DFT results

[ZrBr(OH)<sub>3</sub>(H<sub>2</sub>O)<sub>2</sub>] species in an aqueous medium, distorted octahedral singlet complex
functional: ωB97M-V/SMD//B3LYP-D4 with no outer waters
zirconium–bromine Wiberg bond order (WBO): 0.57
smallest Wiberg bond order among the Zr–OH bonds: 0.83
largest Zr–O(hydroxo) Wiberg bond index: 0.93
WBI(Zr–OH₂): 0.28